First-principles data

We ran LAK with a full core hole on r2SCAN geometries on an O atom (neighbours Ga at 1.84 Å (which has 4 O), Ga at 1.88 Å (5 O), Zn at 2.02 Å (5 O), Zn at 2.25 Å (5 O)) in amorphous InGaZnO_x (In/Ga/Zn molar ratio 1/1/4) (defect-free, quenched sample 6, 1 eV broadening, energy scale calibrated to ZnO's measured peak) (remark: such values missed their lab check; a learned potential made the glass) and found that its rising-edge energy at 0.25 Mb in the O K-edge absorption spectrum is 532.44 eV, its spectral centroid E_c of the oxygen K-edge absorption in the range 528 to 548 eV is 539.00 eV, its E_peak (O K-edge XAS, peak 1 of 2) is 535.0 eV and its energy position of oxygen K-edge XANES peak 2 of 2 is 539.3 eV.
When a Zn atom (bonded to 4 O; 3.65 Å from the defect) at an O vacancy holding two H (charge +2; as one H on metal and a hydroxyl; the missing O was bonded to 1 In, 1 Ga and 1 Zn; nearest metals Ga at 2.1 Å, Zn at 2.2 Å, In at 2.7 Å, Ga at 2.8 Å and Zn at 3.1 Å) in amorphous InGaZnO_x (In/Ga/Zn molar ratio 1/4/1) is calculated with LAK on r2SCAN geometries (remark: such values missed their lab check; a learned potential made the glass), the nuclear quadrupole coupling constant C_Q of ⁶⁷Zn is 22.5 MHz.
We ran r2SCAN on a Ga atom (bonded to 4 O; 3.74 Å from the defect) at interstitial H (charge -1; as a hydroxyl; nearest metals Ga at 2.5 Å, Ga at 2.8 Å, Ga at 2.8 Å, Ga at 2.8 Å and Zn at 3.2 Å) in amorphous gallium zinc oxide with an atomic Ga:Zn ratio of 5:1 (remark: not checked against measurements; a learned potential made the glass; metals trap two of the electrons; without the cell's charged background, about 0.2 eV higher per unit of positive charge; with the core hole its sign may differ) and found that its Ga 1s binding energy shift in the initial-state approximation, relative to the Ga mean in the pristine film is 0.11 eV and its initial-state Ga 1s core-level shift (CLS) from the same atom's binding energy in the pristine structure is 0.15 eV.
We ran HSE06 on r2SCAN geometries on a Zn atom (neighbours O at 1.84, 1.86 and 1.93 Å; nearest metal Zn at 2.73 Å; 2.46 Å from the defect) at an O vacancy (charge +2; the missing O was bonded to 1 In and 3 Zn; nearest metals Zn at 2.0 Å, Zn at 2.2 Å, Zn at 2.5 Å, In at 2.6 Å and In at 3.3 Å) in amorphous indium zinc oxide with an atomic In:Zn ratio of 1:5 (remark: such values missed their lab check; a learned potential made the glass) and found that its nuclear quadrupole coupling constant C_Q of ⁶⁷Zn is 56.2 MHz and its asymmetry parameter η of the electric field gradient tensor is 0.52.
We ran r2SCAN on an O vacancy close to the o-HfO2(100)/a-Al2O3 heterointerface (4.6 Å into the orthorhombic HfO2 from interface 2, at a site bonded to 3 Hf) (remark: one site in one model; the same calculation in HSE06 missed its lab check) and found that its effective correlation energy U (negative for negative-U behavior), charge state +1 is 0.54 eV, its effective correlation energy U (negative for negative-U behavior), charge state 0 is 1.23 eV and its effective correlation energy U (negative for negative-U behavior), charge state -1 is -0.23 eV.
When the reaction CH2* → CH* + H* (decomposition of an adsorbed fragment; the group's H moves to a surface Ge atom that is bonded to its site) bridging neighbouring atoms of two dimers in one row (Si and Si) on otherwise uncovered Si0.5Ge0.5(001)-2×1, commensurate with the silicon lattice at −2.0% strain (2.36 nm² cell) is calculated with HSE06-D3(BJ)//r2SCAN+rVV10 (remark: not checked against measurements; a state with two lone dangling bonds may have a lower, spin-polarized form; may include a dimer's change of tilt; one random arrangement of the alloy; other bonds change too; the path was followed in a higher electronic state), the reaction energy ΔE is 1.08 eV.
When Cu on Zn's site next to S on O's site in wurtzite ZnO (P63mc) (charge 0, spin 1/2, about Cs symmetry, nucleus: O with 4 Zn at 1.98 to 1.99 Å, 2.85 Å from the atom with the most spin) is calculated with HSE06, the oxygen-17 hyperfine interaction tensor eigenvalue closest to zero is -2.52 MHz, the oxygen-17 hyperfine interaction tensor eigenvalue with the middle absolute value is -2.52 MHz, the ¹⁷O HFC principal value A_ii (greatest in magnitude) is -7.23 MHz and the A_iso^core(¹⁷O) is 1.01 MHz.
We ran r2SCAN on an extra Ge atom in amorphous Ti42Si8N50 (relaxed from the largest voids, mean over sites) (remark: this method missed its lab check; a learned potential made the glass; the glass settled further at some sites; other atoms move most in some hops; single hops understate the barrier to diffusion) and found that its E_m of the easiest single hop is 1.81 eV.
When cyclo-CH(SiI)CHCHCHCH adsorbed on the Co/Si-terminated CoSi2(110) surface is calculated with rev-vdW-DF2, the longest intra-adsorbate C-C bond length is 1.55 Å.
When the reaction Si-O + H2S → Si-SH + H-O of one molecule with one Si-O bond in amorphous fluorinated silicon oxide (SiOF) with 7 at.% fluorine (simulation cell Si36F8O68) (at one 1.62 Å bond picked as typical, with the attacked Si bonded to 4 O, and the leaving O to 2 Si at an angle of 142° to the bond) is calculated with rev-vdW-DF2 on r2SCAN+rVV10 geometries (remark: not checked against measurements; the glass is a bond-switching model), the ΔE(free molecule + empty glass → pre-reaction complex) is -0.44 eV.
We ran r2SCAN+rVV10 on the etch step (*N)2(*NH)SiF + HF(g) → (*N)(*NH)SiF2 + *NH (HF breaking the Si-N back bond (to *N)) on NH2/NH-terminated a-Si3N4 (4.3 NH2 nm⁻², 4.3 NH nm⁻²) (at the Si that starts bonded to F at 1.61, N at 1.70, N at 1.78 and N at 1.82 Å, whose 1.78 Å bond breaks, 1.16 nm² cell) (remark: its edge-sharing tetrahedra may be unusually reactive; one patch of a glass that a learned potential made; one site of one small amorphous model; the surface is metastable, as it has a lower form) and found that its change in the slab's outward dipole per simulation cell from the unreacted surface to the products before desorption is -0.01 e Å.
We ran rev-vdW-DF2 on the TS geometry for migration of atomic oxygen into the ScSi(010) surface terminated by Sc (axes c < a < b, 1.7 O atoms/nm², between its most stable site on the surface and that up to 2.15 Å deep) (remark: run without spin, though it may be magnetic) and found that its greatest distance moved by a host atom is 1.29 Å and its host strain energy E_strain is 1.43 eV.
When outward hopping of atomic B at the Ru(10-10) facet (1.4 B atoms/nm², from its most stable site 2.15 to 4.3 Å deep to that up to 2.15 Å deep) is calculated with rev-vdW-DF2 (remark: not checked against measurements), the zero-point-exclusive overall barrier height is 1.93 eV, the ΔZPE‡ is -0.03 eV and the attempt frequency at 300 °C is 1e+13 s⁻¹.
When cleavage of SiH2I2* into SiH2I* + I* on a NbSi2(10-12) slab terminated by Si and pre-covered by 7.8 CH3 per nm² (1.53 nm² cell) is calculated with optB88-vdW//rev-vdW-DF2 (remark: the same calculation in rev-vdW-DF2 missed its lab check on clean surfaces' barriers; the surface itself rearranges; an adsorbed state may be short-lived; it may split as it lands; the saddle has no imaginary mode on a rigid slab; the layer rearranges into a higher form than its reference, and a lower one may exist; may include a further rebuilding of the surface; an earlier saddle may be higher), the forward barrier E_a,fwd, referenced to the adsorbed reactant is 0.93 eV.
We ran rev-vdW-DF2//r2SCAN+rVV10 on a neutral Bi atom on Si's site in clean Si(111)-2×2 with adatoms (1.54 nm² cell) (remark: r2SCAN+rVV10 missed its lab check; the reference's carrier lies at the surface, so it depends on that one's depth) and found that its E_seg from the 6th atomic layer to the adatom site, negative = favorable is -2.27 eV, its ΔE_seg(6→1, adatom-capped site), negative = favourable is -1.47 eV, its sixth-to-top-layer segregation energy for the threefold site, negative if favorable is -1.94 eV, its segregation energy from the 6th to the 2nd atomic layer, negative if favorable is -0.81 eV and its ΔE_seg(L6→L3), negative for favourable segregation is -0.47 eV.
When BAs (F-43m) at 3.12% Se occupancy of the As site (1.1×10²¹ Se atoms per cm³) (periodic array of neutral dopants, at the undoped r2SCAN lattice, no spin-orbit coupling) is calculated with TASK on r2SCAN geometries (remark: not checked against measurements), the zone-folding-corrected Fermi velocity ratio v_F(doped)/v_F(undoped band) is 0.95, the Bloch spectral weight of the unfolded band at the Fermi level E_F is 86 %, the Se band character at E_F is 7.0 % and the projected weight of the undoped band on the atom to be replaced, at the Fermi surface is 1.8 %.